## PuPaLi2Cl8 (space group P-1)
r²SCAN+rVV10 results
sizes of spin moments (with spin-orbit coupling, Pa): 1.16 μB
sizes of spin moments (with spin-orbit coupling, Pu): 4.96 μB
net spin moment (with spin-orbit coupling): 6.77 μB per formula unit

## CoNaCsI4 (space group P21/m)
r²SCAN+U+rVV10 results
sizes of spin moments (with spin-orbit coupling, Co): 2.57 μB

## Pu2BrF4 (space group R-3m)
r²SCAN results
sizes of spin moments (with spin-orbit coupling, Pu): 4.68 μB
net spin moment (with spin-orbit coupling): 10.71 μB per formula unit

## LiTl2PuBr6 (space group P21/c)
r²SCAN+U results
sizes of spin moments (with spin-orbit coupling, Pu): 4.64 μB
net spin moment (with spin-orbit coupling): 4.85 μB per formula unit

## Al3Au3Mn2 (space group P63/mcm)
r²SCAN results
sizes of spin moments (with spin-orbit coupling, Mn): 4.00 μB
net spin moment (with spin-orbit coupling): 7.92 μB per formula unit

## V5W2Cr (space group I4/mmm)
r²SCAN results
sizes of spin moments (with spin-orbit coupling, Cr): 1.12 μB

## CeUPo4 (space group Imm2)
r²SCAN+rVV10 results
sizes of spin moments (with spin-orbit coupling, Ce): 1.04 μB
sizes of spin moments (with spin-orbit coupling, U): 2.42 μB

## Bi2PtTi4 (space group I4/mcm)
r²SCAN results
sizes of spin moments (with spin-orbit coupling, Ti): 0.79 μB
net spin moment (with spin-orbit coupling): 4.05 μB per formula unit

## AuCuKBr6 (space group P1)
r²SCAN+rVV10 results
sizes of spin moments (with spin-orbit coupling, Cu): 0.48 μB

## RbHg2TcBr8 (space group P-1)
r²SCAN+rVV10 results
sizes of spin moments (with spin-orbit coupling, Tc): 1.54 μB

## CuCeSbH (space group P3m1)
r²SCAN results
sizes of spin moments (with spin-orbit coupling, Ce): 0.95 μB

## Hg3RuO2F6 (space group P-3m1)
r²SCAN+rVV10 results
sizes of spin moments (with spin-orbit coupling, Ru): 1.17 μB

## CeAc4N5 (space group I4)
r²SCAN results
sizes of spin moments (with spin-orbit coupling, Ce): 0.66 μB

## CsTl2NpCl6 (space group P21/c)
r²SCAN+U results
sizes of spin moments (with spin-orbit coupling, Np): 3.58 μB
net spin moment (with spin-orbit coupling): 3.88 μB per formula unit

## ZrMnRa2O6 (space group Fm-3m)
r²SCAN+U results
sizes of spin moments (with spin-orbit coupling, Mn): 2.70 μB

## RaNi2As2O8 (space group R-3)
r²SCAN+U results
sizes of spin moments (with spin-orbit coupling, Ni): 1.71 μB

## IrPuCsO6 (space group C2/m)
r²SCAN results
sizes of spin moments (with spin-orbit coupling, O): 0.07 μB
net spin moment (with spin-orbit coupling): 2.01 μB per formula unit

## PtFe4 (space group I4/m)
r²SCAN results
sizes of spin moments (with spin-orbit coupling, Fe): 2.95 μB
sizes of spin moments (with spin-orbit coupling, Pt): 0.54 μB
net spin moment (with spin-orbit coupling): 11.84 μB per formula unit

## PuCa2O5 (space group C2/c)
r²SCAN results
sizes of spin moments (with spin-orbit coupling, Pu): 1.76 μB

## Hf3CrSe6 (space group R-3)
r²SCAN results
sizes of spin moments (with spin-orbit coupling, Cr): 3.73 μB

## Ir5NpP2 (space group Immm)
r²SCAN results
sizes of spin moments (with spin-orbit coupling, Np): 2.94 μB

## TiPu2K2S6 (space group C2/m)
r²SCAN+rVV10 results
sizes of spin moments (with spin-orbit coupling, Pu): 4.43 μB
sizes of spin moments (with spin-orbit coupling, Ti): 0.28 μB
net spin moment (with spin-orbit coupling): 9.69 μB per formula unit

## WZnF6 (space group R-3)
r²SCAN+U results
sizes of spin moments (with spin-orbit coupling, W): 0.93 μB
net spin moment (with spin-orbit coupling): 1.94 μB per formula unit

## PaLi2Cl6 (space group P42/mnm)
r²SCAN results
sizes of spin moments (with spin-orbit coupling, Pa): 0.86 μB
net spin moment (with spin-orbit coupling): 0.94 μB per formula unit

## CoRuIr (space group Imm2)
r²SCAN results
sizes of spin moments (with spin-orbit coupling, Co): 1.64 μB
sizes of spin moments (with spin-orbit coupling, Ru): 0.12 μB
net spin moment (with spin-orbit coupling): 1.39 μB per formula unit

## Ce2PbNa3S6 (space group C2/m)
r²SCAN results
sizes of spin moments (with spin-orbit coupling, Ce): 0.54 μB
net spin moment (with spin-orbit coupling): 0.97 μB per formula unit

## Ir4MnLa2P3 (space group P-4m2)
r²SCAN results
sizes of spin moments (with spin-orbit coupling, Mn): 3.32 μB

## VTaSe3 (space group C2/m)
r²SCAN+rVV10 results
sizes of spin moments (with spin-orbit coupling, V): 0.69 μB

## PuCrS3 (space group Pnma)
r²SCAN results
sizes of spin moments (with spin-orbit coupling, Cr): 2.69 μB
sizes of spin moments (with spin-orbit coupling, Pu): 4.60 μB
net spin moment (with spin-orbit coupling): 4.85 μB per formula unit

## UIn2RbBr6 (space group R3)
r²SCAN+U results
sizes of spin moments (with spin-orbit coupling, U): 2.68 μB
net spin moment (with spin-orbit coupling): 2.90 μB per formula unit

## CoMnTiHf (space group F-43m)
r²SCAN results
sizes of spin moments (with spin-orbit coupling, Mn): 0.36 μB
sizes of spin moments (with spin-orbit coupling, Co): 1.03 μB

## IrBaRb2O5 (space group Immm)
r²SCAN results
sizes of spin moments (with spin-orbit coupling, Ir): 0.97 μB